Co₅Zr (F4̄3m, cubic), Ni dopant on a Co site (Ni(Co)) (16-fold site), 1/20 substitution / PBEsol+DMFT / max. long-lived d moment (PM state) 1.563 μ_B / max. d-shell μ_inst 1.847 μ_B
WMoTa₂N₂ (P4mm, tetragonal) / PBEsol+DMFT / max. long-lived d moment (PM state) 0.060 μ_B / max. d-shell μ_inst 1.687 μ_B / quasiparticle mass enhancement 1.022
CrGaSe3 (Cmc21) / PBEsol+DMFT / max. long-lived d moment (PM state) 3.246 μ_B / max. d-shell μ_inst 3.443 μ_B
CoFeMnTi(1 1 0) (F4̄3m, cubic), 6.1 Å thick film / PBEsol+DMFT / max. long-lived d moment (PM state) 3.601 μ_B / max. d-shell μ_inst 3.744 μ_B
InCu₃O₆ (C2/m, monoclinic), Hg dopant on a Cu site (Hg(Cu)) (4-fold site), 1/9 substitution / PBEsol+DMFT / max. long-lived d moment (PM state) 0.499 μ_B / max. d-shell μ_inst 1.023 μ_B
CuRhSe₄(1 0 0) (P2/m, monoclinic), 9.6 Å thick film / PBEsol+DMFT / max. long-lived d moment (PM state) 0.050 μ_B / max. d-shell μ_inst 1.204 μ_B / quasiparticle mass enhancement 1.022
WV₂TiN₂ (Imm2, orthorhombic) / PBEsol+DMFT / max. long-lived d moment (PM state) 0.248 μ_B / max. d-shell μ_inst 1.828 μ_B / quasiparticle mass enhancement 1.264
Al₂AgMn(1 1 0) (P4/mmm, tetragonal), 7.9 Å thick film / PBEsol+DMFT / max. long-lived d moment (PM state) 3.281 μ_B / max. d-shell μ_inst 3.466 μ_B
AlCrSe₃ (Cmc2₁, orthorhombic), neutral Se-on-Al antisite defect (Se(Al)), supercell size: 30 atoms / PBEsol+DMFT / max. long-lived d moment (PM state) 3.272 μ_B / max. d-shell μ_inst 3.467 μ_B
Ti4CoPd (P4/mmm) / PBEsol+DMFT / max. long-lived d moment (PM state) 0.366 μ_B / max. d-shell μ_inst 1.670 μ_B
Fe₂ScYCGe₂(0 1 0) (Cm, monoclinic), 3.9 Å thick film / PBEsol+DMFT / max. long-lived d moment (PM state) 0.481 μ_B / max. d-shell μ_inst 1.826 μ_B / quasiparticle mass enhancement 1.310
Cr₃Ti₂Zr₂N₇ (R3m, rhombohedral) / PBEsol+DMFT / max. long-lived d moment (PM state) 2.391 μ_B / max. d-shell μ_inst 2.752 μ_B
LaNiP (P63/mmc) / PBEsol+DMFT / max. long-lived d moment (PM state) 0.046 μ_B / max. d-shell μ_inst 0.998 μ_B
Co₄Ni (I4/mmm, tetragonal) / PBEsol+DMFT / max. long-lived d moment (PM state) 0.791 μ_B / max. d-shell μ_inst 1.610 μ_B / quasiparticle mass enhancement 2.156
VNi₂S₄ (Imma, orthorhombic), Fe dopant on a Ni site (Fe(Ni)) (4-fold site), 1/8 substitution / PBEsol+DMFT / max. long-lived d moment (PM state) 1.240 μ_B / max. d-shell μ_inst 2.157 μ_B
Mo₃TiS₇Te (P3m1, trigonal), Ta dopant on a Mo site (Ta(Mo)) (site 3 of 3), 1/9 substitution / PBEsol+DMFT / max. long-lived d moment (PM state) 0.319 μ_B / max. d-shell μ_inst 1.751 μ_B